First-principles data

Formula, Symmetry, Theory, Formation energy [eV per atom]
tetragonal Fe2TcIn, "I4/mmm, No. 139", r²SCAN, 0.03
tetragonal LiBeGaAs2, "P-4m2, No. 115", r²SCAN, -0.43
tetragonal ZnMnSnO4, "P4122, No. 91", r²SCAN, -1.80
Rb15Ag8Tb8CuCl48, R3m, r2SCAN+rVV10, -2.11
tetragonal Mg2InVN4, "I-42m, No. 121", r2SCAN+rVV10, -0.90
In3AlO6, Ia-3, r²SCAN, -2.15
marcasite-type OsTe2, -, r2SCAN+rVV10, -0.16
monoclinic K3BiO, "C2/m, No. 12", r2SCAN+rVV10, -0.97